Computed values

According to HSE06, a neutral vacant vanadium site (Va$_{V}$) in TaNb$_{4}$VC$_{3}$ (P1) (36-atom cell, from the pure elements) (remark: doubtful: it includes the strain energy of another functional's geometry) has a formation energy E$_{f}$ of 5.0 eV.

According to LDA, a neutral Cu interstitial (Cu_i) in Mo2SSeTe2 (Pm) (36-atom supercell, referenced to the pure elements) (remark: doubtful: it includes the strain energy of another functional's geometry) has a formation energy E$_{f}$ of 1.1 eV.